We ran revPBE on Sr₃Hf₂NbO₉ [P-3m1] and found that its calculated band gap is 0.0 eV. When ordered Ge₀.₆Si₀.₄ [R3m] (-1.5% biaxial strain in the (100) plane) is calculated with Tersoff (force field), the energy relative to the unstrained cell is 5.827 meV/atom and the mean in-plane stress, positive in tension is -2.984 GPa.